V2O3(SeO4)2(11-1) (No. 15) / band alignment (HSE06, as a correction to r²SCAN) / conduction-band discontinuity ΔE_C relative to cubic SiC at the HSE06 level -1.99 eV / HSE06 valence band offset (hole barrier) from cubic SiC 3.50 eV / HSE06 barrier height min(Φ_e, Φ_h) from SiC (cubic) for the most stable surface orientation -1.99 eV
cubic LaAlO3 (Pm-3m), (110) surface / r2SCAN meta-GGA (remark: about 1.4 eV less on a face of like energy; the crystal distorts in a learned potential) / electron affinity (semilocal DFT) 2.67 eV / ionisation potential from a semi-local functional 6.69 eV